According to DFT-HSE06, a vanadium atom occupying a boron lattice site in c-BN (charge +1, spin 1/2, about D2d symmetry, nucleus: B with 4 N at 1.55 to 1.57 Å, 4.44 Å from the atom with the most spin, mean of 8 alike) (remark: in a test radical the isotropic part was over 25% off the all-electron value) has an isotropic ¹¹B hyperfine coupling constant of 0.27 MHz and a b(¹¹B) (A∥ = a + 2b) of 0.28 MHz.